Calculated properties

When P substituting for O (next to 1 Bi) in KBa2BiO5 (Immm) (1 in 20) is calculated with GGA-PBEsol, the net spin magnetic moment per cell is 1 μ_B and the largest on-site spin moment is 0.485 μ_B.
When an Al_Zn center in Ba₂ZnNAs (P2₁/m, monoclinic) (1 in 8) is calculated with GGA-PBEsol (remark: doubtful), the net spin magnetic moment per cell is 0.162 μ_B and the largest on-site spin moment is 0.003 μ_B.
We ran PBEsol+U on a neutral Rb vacancy (7-fold site) in RbMnO2 (P-1) (24-atom cell) (remark: not the ground state) and found that its net spin magnetic moment per cell is 23 μ_B and its largest on-site spin moment is 3.809 μ_B.
When a neutral Vac_Mg center in RbMgSb (P4/nmm, tetragonal) (48-atom cell) is calculated with GGA-PBEsol (remark: doubtful: the moment doesn't fit the electron count, so bands are partly filled on this k-mesh), the net spin magnetic moment per cell is 1 μ_B and the largest on-site spin moment is 0.092 μ_B.
When an Ag_Ga center in zinc-blende GaSb (3.7% Ag) is calculated with optPBE-vdW (remark: doubtful), the net spin magnetic moment per cell is 0.462 μ_B and the largest on-site spin moment is 0.031 μ_B.
We ran r²SCAN on a neutral Vac_In center (site 1 of 2) in In₂Ga₅AlP₈ (P3m1, trigonal) (48-atom cell) (remark: doubtful) and found that its net spin magnetic moment per cell is 0.249 μ_B and its largest on-site spin moment is 0.076 μ_B.
We ran mBEEF on a Ga_Pt center in CrPtPd₆ (P4/mmm, tetragonal) (1 in 4) (remark: doubtful) and found that its net spin magnetic moment per cell is 9.749 μ_B.
We ran r²SCAN on a neutral Cu interstitial in RuAgBi2O6 (R3) (30-atom cell) and found that its net spin magnetic moment per cell is 8 μ_B and its largest on-site spin moment is 1.561 μ_B.
We ran PBEsol+SOC on a Cu_Si center in reidite (ZrSiO₄) (I4₁/a, tetragonal) (1 in 4) and found that its net spin magnetic moment per cell is 0.999 μ_B, its largest on-site spin moment is 0.309 μ_B and its max. abs. orbital moment on a single atom is 0.024 μ_B.
We ran mBEEF on a neutral Vac_Tl center in CsTlO₂ (R3̄m, rhombohedral) (28-atom cell) and found that its net spin magnetic moment per cell is 3 μ_B and its largest on-site spin moment is 0.331 μ_B.
We ran N12 on H substituting for O (site 2 of 4) in Ba2Sc2O5 (C2/c) (1 in 20) (remark: doubtful: the run may have ended in a false, metastable or unconverged electronic or spin state) and found that its net spin magnetic moment per cell is 0.000 μ_B and its largest on-site spin moment is 0.000 μ_B.
We ran r²SCAN+D3(BJ) on a Hg_Ga center (site 1 of 3) in InGa₃Te₃Se (P3m1, trigonal) (1 in 12) (remark: doubtful: the moment doesn't fit the electron count, so bands are partly filled on this k-mesh) and found that its net spin magnetic moment per cell is 0.556 μ_B and its largest on-site spin moment is 0.029 μ_B.
We ran RS-DDH on a W_Nb center in half-Heusler NbCoGe (1 in 8) (remark: doubtful) and found that its net spin magnetic moment per cell is 0.249 μ_B and its largest on-site spin moment is 0.054 μ_B.
When a neutral Vac_Ge center in WGeAs (C2/m, monoclinic) (36-atom cell) is calculated with DFT-LDA, the net spin magnetic moment per cell is 0.011 μ_B and the largest on-site spin moment is 0.003 μ_B.
We ran GGA-PBEsol on a Ge_N center in ZnN₂O₆ (Pa3̄, cubic) (1 in 8) and found that its net spin magnetic moment per cell is 0.999 μ_B and its largest on-site spin moment is 0.087 μ_B.
When Pb substituting for Ga in In5GaSe3S3 (P3m1) (1 in 4) is calculated with rVV10 (remark: doubtful: the moment doesn't fit the electron count, so bands are partly filled on this k-mesh), the net spin magnetic moment per cell is 0.692 μ_B and the largest on-site spin moment is 0.074 μ_B.
We ran GGA-PBEsol on a Sc_Cd center in chalcopyrite CdSnP₂ (I4̄2d, tetragonal) (1 in 8) (remark: doubtful) and found that its net spin magnetic moment per cell is 0.356 μ_B and its largest on-site spin moment is 0.098 μ_B.
We ran MVS on a neutral Vac_Cs center in CsCrTe₂ (R3m, rhombohedral) (28-atom cell) and found that its net spin magnetic moment per cell is 19.99 μ_B and its largest on-site spin moment is 3.567 μ_B.
When a neutral Vac_O center (site 1 of 4) in Ag₃MnP₂O₈ (P1̄, triclinic) (42-atom cell) is calculated with GGA-PBEsol, the net spin magnetic moment per cell is 12 μ_B and the largest on-site spin moment is 3.493 μ_B.
We ran r²SCAN+rVV10 on a Sn_Sc center in KScTi₂O₆ (C2/c, monoclinic) (1 in 4) and found that its net spin magnetic moment per cell is 1 μ_B and its largest on-site spin moment is 0.139 μ_B.
When a neutral Vac_In center (site 3 of 5) in In₅GaN₆ (Cm, monoclinic) (36-atom cell) is calculated with r²SCAN+rVV10, the net spin magnetic moment per cell is 3 μ_B and the largest on-site spin moment is 0.701 μ_B.
When a Sb_Be center in BeCN₂ (I4̄2d, tetragonal) (1 in 12) is calculated with GGA-PBEsol, the net spin magnetic moment per cell is 1 μ_B and the largest on-site spin moment is 0.275 μ_B.
When a Pb_Al center in Zn₂AlNO₂ (Cmc2₁, orthorhombic) (1 in 6) is calculated with GGA-PBEsol (remark: doubtful), the net spin magnetic moment per cell is 0.339 μ_B and the largest on-site spin moment is 0.065 μ_B.
When a neutral Vac_Se center (site 4 of 4) in KCr₅Se₈ (C2/m, monoclinic) (28-atom cell) is calculated with optPBE-vdW, the net spin magnetic moment per cell is 32 μ_B and the largest on-site spin moment is 3.416 μ_B.
When a Co_Cr center in Na₂ScCrSe₄ (P2/m, monoclinic) (1 in 4) is calculated with r²SCAN, the net spin magnetic moment per cell is 11 μ_B and the largest on-site spin moment is 3.091 μ_B.
We ran HSE on a Pb_Co center in L21 Co₂FeAl (1 in 16) (remark: doubtful) and found that its net spin magnetic moment per cell is 45 μ_B.
We ran r²SCAN on a Cd_In center (next to 1 Cl and 5 I) in In₄ClI₃ (Cmmm, orthorhombic) (1 in 16) and found that its net spin magnetic moment per cell is 1 μ_B and its largest on-site spin moment is 0.332 μ_B.
When an Ir_Sn center in Sr₂SnO₄ (P4₂/ncm, tetragonal) (1 in 4) is calculated with r²SCAN, the net spin magnetic moment per cell is 1 μ_B and the largest on-site spin moment is 0.541 μ_B.
When Co substituting for Ni in Mg5Ni (P-62m) (1 in 6) is calculated with PBEsol+SOC (remark: doubtful), the net spin magnetic moment per cell is 0.871 μ_B.
When a Br_S center in Np₄SO₃ (Pm3̄m, cubic) (1 in 4) is calculated with r²SCAN, the net spin magnetic moment per cell is 62.02 μ_B and the largest on-site spin moment is 3.862 μ_B.
When a Zn_Li center in Na₂Li₂RuO₄ (C2/m, monoclinic) (1 in 6) is calculated with GGA-PBEsol (remark: not the ground state), the net spin magnetic moment per cell is 5 μ_B and the largest on-site spin moment is 1.011 μ_B.
When a Hg_Tl center in Tl₃TaS₃Se (R3m, rhombohedral) (1 in 12) is calculated with r²SCAN+rVV10, the net spin magnetic moment per cell is 1 μ_B and the largest on-site spin moment is 0.303 μ_B.